DFT results

When AuAsS [Pca21] is calculated with r²SCAN, static, by perturbation theory, the max. static d_eff (all polarizations parallel) is 137.14 pm/V and the powder average of the second-order non-linear coefficient d at zero frequency is 60.53 pm/V.
We ran r2SCAN meta-GGA on Mn2FeSn3 [Cmmm] and found that its ρ is 7.47 g cm⁻³, its decomposition energy (negative if stable) is 18 meV atom⁻¹, its energy of cohesion is 3.50 eV/atom and its density of states at the Fermi energy is 0.38 per eV per atom.
We ran r²SCAN+rVV10 on Hg2SnSiAs4 [I-4] and found that its shear modulus μ is 29 GPa and its Young's modulus E is 75 GPa.
We ran r2SCAN meta-GGA on Sc2AsS [R-3m] and found that its 300 K resistivity of 8-nm-wide square nanowires from r2SCAN, corrected for spin-orbit interaction where applicable is 37.0 μΩ cm, its electron transport relaxation time τ_tr at 300 K (Drude model, r2SCAN, incl. any SOC correction) is 11.0 fs, its phonon contribution to the resistivity at 77 K from Ziman's formula with the r2SCAN functional and any spin-orbit coupling (SOC) correction is 1.94 μΩ cm, its unscreened free-carrier plasma energy (r2SCAN meta-GGA, any SOC correction included) is 4.93 eV, its temperature coefficient of the phonon-limited resistivity at 300 K (r2SCAN, with any spin-orbit correction) is 0.384 % per K and its resistivity along the most resistive direction divided by that along the least resistive (r²SCAN, any spin-orbit correction included) is 1.11.
When MgHgTe2 [I-42d] is calculated with r²SCANh, the volume is 34 Å³/atom.
We ran TASK on CaMg2As2 [P-3m1] and found that its theoretical energy gap is 2.4 eV.
We ran the Bethe-Salpeter equation for an X-ray absorption spectrum (on r²SCAN's bands) on Bi2GeO5 [Cmc21] (remark: at one of O's 3 sites) and found that its BSE absorption cross-section at the first O K-edge peak is 2.13 Mb.
When Bi2CuSe3Cl [P21/m] is calculated with Boltzmann equation in r²SCAN+rVV10, the proportion of κ_L due to wave-like phonon tunnelling at 300 K (Boltzmann equation, r2SCAN) is 22.32 %, the max/min LTC anisotropy at 300 K (DFT-r2SCAN + BTE) is 2.66, the lattice thermal conductivity along the least conductive direction at 300 K (BTE, r2SCAN) is 0.45 W/m-K, the average relative linewidth ⟨Γ/ω⟩ at 300 K from the r2SCAN phonon Boltzmann equation is 6.69 % and the lattice thermal conductivity (κ_xx + κ_yy + κ_zz)/3 at 300 K (r2SCAN, BTE) is 0.74 W/m-K.
When alpha-dicobalt silicide is calculated with r2SCAN meta-GGA, the theoretical energy gap is 0.0 eV. Measurements on Co2Si (Pnma) find a band gap of 0 eV (metallic, no gap).
When ScNbNi2Pb2 [R3m] is calculated with r²SCAN's bands fitted to HSE06's (with spin-orbit coupling), the electronic band gap used (HSE06 hybrid functional, spin-orbit effects included) is 0.47 eV.
We ran r2SCAN meta-GGA on Pd2AgAu [R3m] and found that its shear modulus μ is 44 GPa and its Young's modulus E is 122 GPa.
When Li2Al2CrSbO8 [Cm] is calculated with r²SCAN+U, with HSE06's ε∞, the frequency of the highest optical mode at the Γ point (LO–TO splitting included) is 843 cm^-1.